[GFN1-xTB (tight binding)] AgAuCu4I4Br4 (Imm2): longitudinal speed of sound in a polycrystal = 2.532 km/s, transverse speed of sound in a polycrystal = 1.223 km/s, elastic Debye temperature = 129.8 K
[HISS] strontium hexafluorotitanate (No. 166), (11-20) surface plane, 14.3 Å thin film: calculated band gap = 7.8 eV
[PBEsol] Cu4TaCd (No. 216): density of states within about 0.4 eV of the Fermi level = 0.716 states/eV per atom
[r²SCAN] Y2SrTe4 (No. 63): formation energy = -1.8 eV/atom
[r²SCAN+D3(BJ)-ATM] AlAg5 (No. 123), neutral antisite silver on the aluminum sublattice, cell size N_atoms = 24: density of states within about 0.4 eV of the Fermi level = 0.282 states/eV per atom
[PBEsol] InGaNAs (Cm), (010) surface, 3.7 Å film: surface energy = 0.3 J/m2
[PET-OMat-S (machine-learned potential)] La4SnPTe2 (P2/m), neutral La vacancy (next to 2 P, 1 Sn and 3 Te), 32-atom cell, from the pure elements: formation energy = 3.4 eV
[r²SCAN] Ta5NbW6 (Immm): density of states within about 0.4 eV of the Fermi level = 0.746 states/eV per atom
[PET-OMat-S (machine-learned potential)] AlTi2 (No. 189), (10-10) surface plane, 17.3 Å thin film: surface energy = 1.7 J/m2
[r²SCAN] LaRu2GeP (I4mm), (100) surface, 8.3 Å film: calculated band gap = 0.0 eV
[PBEsol] florenskyite (FeTiP), (0 0 1) surface plane, 6.7 Å thin film: density of states within about 0.2 eV of the Fermi level = 0.953 states/eV per atom, spin polarisation near the Fermi level = -21.63 %, largest spin moment on one atom = 1.554 μB
[r²SCAN] HfZr3N (Pm-3m), neutral Zr vacancy, 40-atom cell: density of states within about 0.4 eV of the Fermi level = 0.850 states/eV per atom
[N12] Zr2Ni2Ge3 (No. 63): density of states within about 0.4 eV of the Fermi level = 0.487 states/eV per atom
[r²SCAN] Ba2SrCaS4 (P2/m): hole mass (harmonic mean over directions) = 0.643 m_e
[r²SCAN+rVV10] W3Ti2C2N3 (No. 156), oxygen at the carbon position (next to 6 W), sublattice concentration 1/8 (remark: doubtful: it includes the strain energy of another functional's geometry): substitution energy = 0.6 eV
[r²SCAN+SOC] VHf2C3 (No. 139), phosphorus at the carbon position (next to 2 Hf and 4 V), sublattice concentration 1/15: density of states within about 0.4 eV of the Fermi level = 0.304 states/eV per atom
[r²SCAN] In3PtY4 (No. 123), (1 1 0) surface plane, 7.5 Å thin film: density of states within about 0.2 eV of the Fermi level = 0.783 states/eV per atom
[BEEF-vdW] MnCrO2F2 (No. 65): calculated band gap = 0.0 eV
[r²SCAN] Cu2PdHf2 (No. 127), cadmium at the palladium position, sublattice concentration 1/6: lattice constant a = 6.886 Å, lattice constant c = 3.462 Å, mean distance from the doped site to its 4 nearest neighbours = 2.721 Å, change in volume per atom = 1.194 %
[MACE-MPA-0 (machine-learned potential)] SrTa2O6 (P4/mmm), neutral Sr vacancy, 36-atom cell, from the pure elements: formation energy = 7.8 eV
[r²SCAN] AuMgBa (No. 187): lattice constant a = 4.768 Å, lattice constant c = 4.804 Å
[r²SCANh] LaCs3I6 (No. 84), potassium at the cesium position (next to 2 Cs and 8 I), sublattice concentration 1/12: calculated widest gap near the Fermi level = 4.428 eV, calculated gap between filled and empty levels = 4.428 eV
[PBEsol+DMFT] MnHf2B2 (No. 127), rhenium at the manganese position, sublattice concentration 1/6: largest lasting moment of a d shell in the paramagnet = 0.344 μB, largest instantaneous moment of a d shell = 1.888 μB
[HSE06] Zr5Te4 (No. 87), tantalum at the zirconium position (12-fold site), x_Ta = 4%: density of states within about 0.4 eV of the Fermi level = 0.489 states/eV per atom